Computed values

crystal, symmetry, theory, result
In3Sn, Pm-3m, "r2SCAN, from the Fermi surface", average plasma frequency 9.93 eV
tetragonal MgPb₃S₄, "P4/mmm, No. 123", DFT-r2SCAN, density 6.46 g/cm^3; energy above the convex hull of competing phases 81 meV/atom; cohesive energy E_c 3.59 eV/atom
orthorhombic Pd₂Ni₂TiHf₃Ge₄, "Cmm2, No. 35", DFT-r2SCAN, net spin moment 0.00 μB/atom
orthorhombic AlZnON, "Pca2₁, No. 29", DFT-HSE06, highest principal lattice thermal conductivity at room temperature from the Peierls–Boltzmann equation with the HSE06 hybrid functional 32.31 W/m-K
low-temperature monoclinic BiBaO₃(100) surface, "P2₁/c, No. 14", DFT-r2SCAN, specific surface energy 0.70 J m-2
hexagonal MoTi₂C₂N, "P6₃/mmc, No. 194", DFT-r2SCAN, net spin moment 0.00 μB/atom
tetragonal VPbO₃, -, "HSE06, on the structure from r2SCAN+U, of the electrons alone, at long wavelengths", HSE06 refractive index 2.270; birefringence Δn calculated with HSE06 0.029
orthorhombic Ba₂SiSb₂As₂, "Fdd2, No. 43", DFT-r2SCAN, formation enthalpy -0.80 eV/atom